formula	space group	case	theory	remark	result	measured
ordered In<sub>0.5</sub>Al<sub>0.25</sub>Ga<sub>0.25</sub>P<sub>0.75</sub>As<sub>0.25</sub>	Pmm2	-	GW (G0W0@PBE)	-	computed minimum direct band gap 1.442 eV	-
alpha-quartz SiO2	P3121	-0.75% biaxial strain in the (0001) plane	rigid-ion Morse (force field)	-	strain energy E<sub>s</sub> 0.424 meV/atom; ⟨σ<sub>∥</sub>⟩ (tension positive) -0.719 GPa	-
Ti<sub>6</sub>BSi<sub>2</sub>	P-62m	under +1.5% shear between [1-100] and [0001]	DFT-PBE	-	average nearest-neighbor distance 2.494 Å; minimum first-shell coordination distance d<sub>min</sub> of B 2.309 Å; longest B bond length in the first coordination shell 2.327 Å	-
Mn<sub>2</sub>AuZn	P4/mmm	-	WC	not the ground state	density of electronic states g(E) within roughly 0.2 eV on either side of the Fermi level 0.565 states/eV per atom; mean Fermi velocity ⟨v<sub>F</sub>⟩ 4.709 10⁵ m/s; spin polarization ratio near the Fermi energy -41.83 %; largest local spin magnetic moment μ<sub>spin</sub> 3.753 μB	-
Cr6GaBi	P-6m2	-	SevenNet-0 (machine-learned potential)	-	lowest optical phonon frequency at Γ (imaginary shown as negative) 59.31 cm^-1	-
CdMnTi<sub>2</sub>O<sub>6</sub>	R-3	R-3 ordering, 0% unlike pairs	PBE+rVV10L+U	not the ground state; doubtful: it includes the strain energy of another functional's geometry	relative energy E<sub>rel</sub> (reference: R3 ordering) 0.681 meV/atom	-
NaLiFe2P2	P4mm	-1% biaxial strain in the (001) plane	PET-MAD-S 1.6 (machine-learned potential)	-	strain energy E<sub>s</sub> 1.549 meV/atom; ⟨σ<sub>∥</sub>⟩ (tension positive) -1.605 GPa	-
ordered InAs<sub>0.25</sub>P<sub>0.75</sub>	Cc	-	PET-OMAD-S (machine-learned potential)	-	G<sub>VRH</sub> 28.69 GPa; VRH Young's modulus 74.47 GPa; Γ-point frequency of the computational cell's topmost phonon branch 322.3 cm^-1; total energy minus that of the Cm configuration in which 42% of pairs are unlike -0.499 meV/atom	-
ScInO<sub>3</sub>	C2/m	at the lattice parameters of ScGaO<sub>3</sub>	DFT-PBE	-	computed bandgap 2.42 eV	-
ordered In<sub>0.125</sub>Ga<sub>0.875</sub>P<sub>0.625</sub>As<sub>0.375</sub>	Cm	-	GFN1-xTB (tight binding)	-	average volume per atom 23.2 A^3/atom	-
YZrNO<sub>2</sub>	Pmma	-	HSE06@PBE	-	computed bandgap 2.19 eV	-
ScCu<sub>2</sub>InO<sub>4</sub>	P-3m1	+1% biaxial strain parallel to (0001)	DFT (LDA)	-	computed bandgap 0.89 eV	-
BiSbTe<sub>2</sub>	P3m1	-	PBEsol+D3(BJ)	-	E<sub>f</sub> -0.16 eV/atom	-
Ir2Ni6GeSi7	Pm	+1% biaxial strain in the (001) plane, other dimensions held	DFT-r2SCAN	-	computed bandgap 0.00 eV	-
TiHfCN	P4/mmm	+2% biaxial strain parallel to (001)	PET-OMat-S (machine-learned potential)	-	lowest optical phonon frequency at Γ (imaginary shown as negative) 212.1 cm^-1	-
chalcopyrite zinc tin phosphide	-	-	DFT-PBE	-	computed minimum direct band gap 0.879 eV	band gap = 1.45 eV (298 K)
WTi<sub>2</sub>VO<sub>8</sub>	Pmmm	uniaxially strained by -0.5% along [100]	DFT-PBE	-	length of lattice vector a 2.909 Å; b 6.608 Å; lattice parameter c 6.736 Å; D<sub>calc</sub> 5.879 g/cm3; average nearest-neighbor distance 1.967 Å; minimum first-shell coordination distance d<sub>min</sub> of O 1.949 Å	-
AgSn<sub>2</sub>	Fm-3m	-	DFT-PBE	doubtful	mean Fermi velocity ⟨v<sub>F</sub>⟩ 10.54 10⁵ m/s	-
ordered In<sub>0.5</sub>Ga<sub>0.25</sub>Al<sub>0.25</sub>P	Cm	-3% biaxial strain parallel to (001)	HSEsol	-	computed bandgap 1.84 eV	unstrained In0.5Ga0.25Al0.25P (alloy, F-43m): band gap = 2.25 eV (disordered alloy, at direct-indirect crossover composition)
Ba<sub>3</sub>ZrTi<sub>2</sub>O<sub>9</sub>	P4/mmm	-3.6% (001) biaxial strain, out-of-plane dimension fixed	DFT-PBEsol	-	CBM effective mass 0.58 m0	-
cupric fluoride (CuF<sub>2</sub>)	-	2D sheet, +1.2% equibiaxial in-plane strain	HSEsol	-	largest local spin magnetic moment μ<sub>spin</sub> 0.805 μB	-
LaBiGa<sub>2</sub>O<sub>6</sub>	R3	-	BLYP	-	average volume per atom 13.1 A^3/atom	-
Ba2Pd4PBi3	P4mm	-	DFT-PBE	-	E<sub>f</sub> -0.55 eV/atom	-
Zr<sub>3</sub>Ag<sub>3</sub>Hg<sub>2</sub>	Pmm2	8 GPa	DFT-PBEsol	-	density of electronic states g(E) within roughly 0.2 eV on either side of the Fermi level 0.606 states/eV per atom	-